{"compound": "Li₄SiGeTe₆", "space_group": "Pmm2, #25", "system": "2/2 SL", "method": "HSE06", "density [g/cm³]": 4.159, "mean distance to the nearest neighbour [Å]": 2.591, "lattice constant a [Å]": 4.228, "lattice constant b [Å]": 13.11, "lattice constant c [Å]": 12.88, "mean distance from Si to its 4 nearest neighbours [Å]": 2.554}
{"compound": "MgCaGeSiN₄", "space_group": "I4̄, #82", "system": "1/1 SL", "method": "HSE06", "remark": "doubtful", "hole mass (harmonic mean over directions) [m_e]": 1.300}
{"compound": "CoRuSc₄", "space_group": "I422, #97", "method": "PET-OMat-S (machine-learned potential)", "elastic constant C44 [GPa]": 9.99, "Poisson's ratio (Hill average)": 0.388, "longitudinal speed of sound in a polycrystal [km/s]": 4.858, "transverse speed of sound in a polycrystal [km/s]": 2.079, "elastic Debye temperature [K]": 260.3}
{"compound": "NiCoHf₂", "space_group": "Amm2, #38", "method": "PET-OMat-S (machine-learned potential)", "volume [Å³ per atom]": 16.0}
{"compound": "In₃AuPt", "space_group": "P2/c, #13", "system": "2/2 SL", "method": "PET-MAD-S 1.6 (machine-learned potential)", "volume [Å³ per atom]": 21.4}
{"compound": "InCu₃", "space_group": "I4/mmm, #139", "method": "HSE06", "volume [Å³ per atom]": 14.3}
{"compound": "CoVSiGe", "space_group": "Pmm2, #25", "system": "1/1 SL", "method": "PET-OMat-S (machine-learned potential)", "bulk modulus [GPa]": 151}
{"compound": "ZnHf₂N", "space_group": "Cmcm, #63", "method": "PBEsol", "energy of formation [eV per atom]": -1.09}